According to DFT-r2SCAN, Ag2BaO4 (#88) (at 300 K) has a κ_lat of 9.7 W/m-K, a lattice thermal conductivity κ_l in the absence of isotopic disorder of 9.7 W/m-K, a lattice thermal conductivity κ_L for 100 nm grains of 5.6 W/m-K, a phonon thermal diffusivity of 4.3 mm²/s, a volumetric heat capacity at constant volume of 2.23 MJ/(m³ K) and a heat-capacity-weighted anharmonic linewidth-to-frequency ratio in percent of 1.6. At the r2SCAN+rVV10 level, PuBr3-type NdBr3 (remark: 4f levels left out) shows a calculated bandgap energy of 3.0 eV.